At the PBE+D3(BJ) level, a neutral vacant oxygen site in AuAgO [Cmme] (supercell size: 24 atoms, reference: pure elements) (remark: doubtful: it includes the strain energy of another functional's geometry) shows a ΔE_f of 0.2 eV.
According to DFT-r2SCAN, a neutral vacant oxygen site (4-fold site) in tetragonal TiSrO₃ [I4/mcm] (calculated in a cell of 40 atoms) (remark: doubtful: the moment doesn't fit the electron count, so bands are partly filled on this k-mesh) has a total spin magnetic moment of the cell of 1.576 μB and a maximum site-projected spin moment of 0.162 μB.